Computed values

* C15 HfFe2(100) surface, Hf-terminated, with 2 Fe beneath: r2SCAN WF 3.48 eV